DFT results

Task: estimate the hybrid DFT (HSE06) result for a C atom (bonded to 1 H at 1.11 Å and 3 Si at 1.90 to 1.97 Å; bonded to the added H; 3.8 Å into the 4H-SiC from the interface at the Si face (0001) of 4H-SiC) at interstitial H (charge +1; 4.5 Å into the 4H-SiC from the interface at the Si face (0001) of 4H-SiC) in a stack of nitrided SiO₂ on the 4H-SiC{0001} faces (remark: one small model of the interface).
Answer: ground-state intrinsic atomic orbital charge q_IAO of C -0.97 e